Calculated properties

r2SCAN ΔSCF on r2SCAN+rVV10 geometries run on pristine Co(0001), Si atom (in ClHSi; bonded to H and Cl, and to 3 Co of the surface) of reacted SiH3Cl (split into ClH2Si (on Co) and H (on Co)), coverage = 1.19/nm2 (remark: its lab check passed, but had no case like this; other products may be lower) finished: core-level Si 2p3/2 binding energy (from the Fermi level, calibrated to one measured line) = 100.33 eV
HSE06 ΔSCF on r2SCAN+rVV10 geometries run on bare α-quartz SiO2(0001), closed by siloxane bridges, surface Si atom (bonded to 3 O, and to N of the adsorbate; 0.5 Å below the adsorbate-free surface's top heavy atom) beside the adsorbed product of the step Hf(NEtMe)4 → Hf(NEtMe)3* + NEtMe*, coverage 0.70 per nm² (remark: its lab check passed, but had no case like this; the product may have lower forms; less sure, as electrons probably drifted into a level that the hole pulls down) finished: core-level Si 2p3/2 binding energy (from the vacuum level of the adsorbate-free surface, calibrated to one measured line) = 109.44 eV, core-level Si 2p3/2 binding-energy shift (relative to the substrate's own line) = 0.41 eV
r2SCAN ΔSCF on r2SCAN+rVV10 geometries run on beta-Si3N4 (0001) (clean surface), surface Si atom (bonded to 3 N, and to F of the adsorbate; 0.2 Å below the adsorbate-free surface's top heavy atom; one of 3 alike) beside reacted ClF3 (split into Cl (on N) and 3 × F (on Si)), coverage = 0.67/nm2 (remark: its lab check passed, but had no case like this; the surface is metastable, as it has a lower form; other products may be lower) finished: core-level Si 2p3/2 binding energy (from the vacuum level of the adsorbate-free surface, calibrated to one measured line) = 107.01 eV, core-level Si 2p3/2 binding-energy shift (relative to the substrate's own line) = 0.20 eV, initial-state part of the Si 2p3/2 shift (relative to the substrate's own line) = 0.45 eV, final-state (screening) part of the Si 2p3/2 shift (relative to the substrate's own line) = -0.25 eV
r2SCAN ΔSCF on r2SCAN+rVV10 geometries run on Si(110), with one H on each top Si atom, surface Si atom (bonded to 3 Si, and to O of the adsorbate; level with the adsorbate-free surface's top heavy atom) beside reacted HCOOH (turned into CH3O2 (with H from the slab, on Si)), coverage 0.80 per nm² (remark: other products may be lower) finished: core-level Si 2p3/2 binding energy (from the vacuum level of the adsorbate-free surface, calibrated to one measured line) = 104.71 eV, core-level Si 2p3/2 binding-energy shift (relative to the substrate's own line) = 0.82 eV, initial-state part of the Si 2p3/2 shift (relative to the substrate's own line) = 0.41 eV, final-state (screening) part of the Si 2p3/2 shift (relative to the substrate's own line) = 0.41 eV
PBEsol ΔSCF on r2SCAN+rVV10 geometries run on bare Cu(111), Si atom (bonded to 3 O and C) of intact adsorbed SiPh(OMe)3, coverage 0.67 per nm² (remark: its lab check passed, but had no case like this) finished: core-level Si 2p3/2 binding energy (from the Fermi level, calibrated to one measured line) = 102.17 eV
r2SCAN ΔSCF on r2SCAN+rVV10 geometries run on bare CoSi2(111), ending in a Si-Co-Si trilayer, surface Si atom (bonded to 4 Co and 2 Si, and to Nb of the adsorbate; 1.6 Å below the adsorbate-free surface's top heavy atom) beside reacted NbCl5 (split into Cl3Nb (on Co and Si) and 2 × Cl (on Si)), coverage 0.91 per nm² (remark: its lab check passed, but had no case like this; other products may be lower) finished: core-level Si 2p3/2 binding energy (from the Fermi level, calibrated to one measured line) = 99.32 eV, core-level Si 2p3/2 binding-energy shift (relative to the substrate's own line) = -0.07 eV, initial-state part of the Si 2p3/2 shift (relative to the substrate's own line) = 0.00 eV, final-state (screening) part of the Si 2p3/2 shift (relative to the substrate's own line) = -0.07 eV
r2SCAN ΔSCF on r2SCAN+rVV10 geometries run on pristine Mo(110), Si atom (bonded to 3 H, and to 3 Mo of the surface) of intact adsorbed SiH3, coverage = 0.89/nm2 (remark: its lab check passed, but had no case like this; at best metastable, as a reacted form is lower) finished: core-level Si 2p3/2 binding energy (from the Fermi level, calibrated to one measured line) = 99.68 eV
r2SCAN ΔSCF on r2SCAN+rVV10 geometries run on bare NiSi(010), in the setting Pnma, whose b is the shortest axis, surface Si atom (bonded to 4 Ni and Si, and to O of the adsorbate; 0.1 Å above the adsorbate-free surface's top heavy atom) beside intact adsorbed HCHO, coverage 0.89 per nm² (remark: its lab check passed, but had no case like this; the thin slab distorts; the surface is metastable, as it has a lower form) finished: core-level Si 2p3/2 binding energy (from the Fermi level, calibrated to one measured line) = 99.74 eV, core-level Si 2p3/2 binding-energy shift (relative to the substrate's own line) = 0.18 eV, initial-state part of the Si 2p3/2 shift (relative to the substrate's own line) = -0.01 eV, final-state (screening) part of the Si 2p3/2 shift (relative to the substrate's own line) = 0.19 eV
PBEsol ΔSCF on r2SCAN+rVV10 geometries run on (2×2)-O_hcp/Ru(0001) at θ_O = 0.25, Si atom (in Cl3Si; bonded to 3 Cl, and to 2 Ru of the surface) of the adsorbed product of the step Si2Cl6 → SiCl3* + SiCl3* (SiCl3 = trichlorosilyl), coverage = 0.99/nm2 (remark: its lab check passed, but had no case like this; the product may have lower forms) finished: core-level Si 2p3/2 binding energy (from the Fermi level, calibrated to one measured line) = 101.58 eV
HSE06 ΔSCF on r2SCAN+rVV10 geometries run on fluorinated w-ZnO(10-10), 11.9 F nm⁻², Si atom (in C3H9Si; bonded to 3 C, and to F of the surface) of reacted SiMe3Cl (split into C3H9Si (on F) and Cl (on Zn)), coverage = 0.75/nm2 (remark: its lab check passed, but had no case like this; the surface is metastable, as it has a lower form; other products may be lower) finished: core-level Si 2p3/2 binding energy (from the vacuum level of the adsorbate-free surface, calibrated to one measured line) = 107.34 eV
PBEsol ΔSCF on r2SCAN+rVV10 geometries run on Si0.5Ge0.5(100)-(2×1), with one Cl on each dimer atom, Si atom (in H8NSi3; bonded to 3 H and N; one of 2 alike) of reacted trisilylamine (split into ClH8NSi3 (with Cl from the slab, with no bond to the surface) and H (on Ge)), coverage 0.82 per nm² (remark: its lab check passed, but had no case like this; one random arrangement of the alloy; other products may be lower) finished: core-level Si 2p3/2 binding energy (from the vacuum level of the adsorbate-free surface, calibrated to one measured line) = 106.20 eV, core-level Si 2p3/2 binding-energy shift (relative to the substrate's own line) = 0.83 eV
r2SCAN ΔSCF on r2SCAN+rVV10 geometries run on bare C54-TiSi2(001), surface Si atom (bonded to 4 Ti, and to Si of the adsorbate; 0.1 Å above the adsorbate-free surface's top heavy atom) beside reacted SiMe3(OMe) (split into C3H9Si (on Si and Ti) and CH3O (on Ti)), coverage 0.64 per nm² (remark: its lab check passed, but had no case like this; the thin slab distorts; the surface is metastable, as it has a lower form; other products may be lower) finished: core-level Si 2p3/2 binding energy (from the Fermi level, calibrated to one measured line) = 99.14 eV, core-level Si 2p3/2 binding-energy shift (relative to the substrate's own line) = 0.17 eV, initial-state part of the Si 2p3/2 shift (relative to the substrate's own line) = 0.30 eV, final-state (screening) part of the Si 2p3/2 shift (relative to the substrate's own line) = -0.13 eV